DFT results

With GGA-PBEsol, we obtain for the (100) surface of TiAl (P4/nmm) (5.6 Å film) a work function φ of 3.66 eV.
With r2SCAN+D3(BJ)-ATM, we obtain for the (11-20) surface of Hg (P63/mmc) (21.1 Å film) a work function φ of 4.67 eV. In experiments on Hg (solid, R-3m), the work function is 4.49 eV (83 to 234 K, photoelectric threshold).
With DFT-LDA, we obtain for the (10-10) facet of AuS (P63mc) (13.2 Å thick film) a work function φ of 5.96 eV.
With PBE+D3(BJ), we obtain for a sheet of MnCo2O6 (C2/m) (1 layer) a work function φ of 7.75 eV.
With GGA-PBE, we obtain for the (0001) surface of In3Sr (P63/mmc) (7.5 Å film) a work function φ of 3.03 eV.
Calculations on the (11-20) facet of WC-type NbN (5.9 Å thick film) with rev-vdW-DF2 yield a work function φ of 4.29 eV. When NbN (phase not stated) is measured, the work function is 3.92 eV.
With GGA-PBE, we obtain for the (110) facet of Ti2Cd (I4/mmm) (4.1 Å thick film) a work function φ of 3.58 eV.
With GGA-PBEsol, we obtain for the (10-10) facet of TaMoN2 (P-3m1) (7.5 Å thick film) a work function φ of 4.47 eV.
With GGA-PBEsol, we obtain for the (100) facet of ordered W0.5Mo0.5Si2 (C2/m) (15.8 Å thick film) a work function φ of 4.50 eV.
With GGA-PBE, we obtain for the (001) facet of pyrite-type SiP2 (Pa-3) (8.5 Å thick film) a work function φ of 4.97 eV.
With DFT-LDA, we obtain for the (010) facet of NiAl3 (C2/m) (5.6 Å thick film) a work function φ of 4.41 eV.
Calculations on a (010) film of TiSi (about 8 Å thick, with W for the outermost Ti) with LDA+SOC yield a work function φ of 4.57 eV.
With GGA-PBEsol, we obtain for the (100) facet of beta-Sn-type InSb (17.4 Å thick film) a work function φ of 4.23 eV. As measured, InSb (F-43m) has a work function of 4.77 eV (300 K, photoelectric emission).
Calculations on the (110) facet of CsCl-type MgRh (10.9 Å thick film) with GGA-PBEsol yield a work function φ of 4.37 eV.
Calculations on the (010) facet of ordered Ta0.5Nb0.5Sb (Imm2) (11.1 Å thick film) with GGA-PBEsol yield a work function φ of 4.55 eV.
Calculations on the (111) facet of L12 TaCo3 (Pm-3m) (6.2 Å thick film) with GGA-PBEsol yield a work function φ of 5.08 eV.